Fe13Ge3 in Pm-3m, +1.5% uniaxial strain along [110], other dimensions held by CHGNet 0.3.0 (machine-learned potential) -> strain energy 1.222 meV per atom, applied uniaxial stress (σ > 0 for tension) 2.302 GPa
Na4CdAs2 in R-3m by WC -> theoretical direct band gap 0.524 eV
MgCu2SiSSe3 in Cm, Cm order with 50% unlike pairs by HSE06 -> heat of formation -0.71 eV per atom
FePd2Al3 in P4/mmm by AM05 -> theoretical Eg 0.00 eV
Zn2Ge2As3P in C2 by r2SCAN -> V/N 21.8 Å3/atom
Ag2GeS2Te in Imm2, +4.5% shear strain between [001] and [100] by HSE06 -> theoretical Eg 1.07 eV
LiScBi2O6 in R3 by SevenNet-0 (machine-learned potential) -> Hill shear modulus 33.10 GPa, Young's modulus E in the Hill approximation 83.49 GPa, elastic stiffness coefficient c11 159.2 GPa, elastic stiffness coefficient c12 70.90 GPa, elastic stiffness coefficient c13 44.13 GPa, elastic stiffness coefficient c33 41.35 GPa
RuNi3 in Pm-3m by PBEsol -> heat of formation 0.15 eV per atom
RuSi in P4/nmm by TM -> heat of formation -0.60 eV per atom; vs measured: RuSi (phase not stated): formation enthalpy -0.345 eV/atom (298 K)
Ti2Nb2WRu3 in P4/mmm by PBEsol -> DOS near EF (about ±0.4 eV) 0.852 states/eV per atom, ΔE relative to the P4mm ordered structure (17% unlike pairs) 67.11 meV per atom
pyrochlore bismuth stannate in Fd-3m, +2% biaxial strain in the (110) plane, other dimensions held by HSE06 -> theoretical direct band gap 4.157 eV, strain energy 12.52 meV per atom, direction-averaged in-plane stress σip (positive for tension) 7.425 GPa
MoOBr2 in C2/m, +3.6% biaxial strain in the (100) plane, other dimensions held by r²SCAN+rVV10 -> mean nearest-neighbor separation 2.275 angstrom, shortest O–neighbor distance in the first coordination shell 1.951 angstrom, longest O–X distance (X = first-shell neighbor) 1.951 angstrom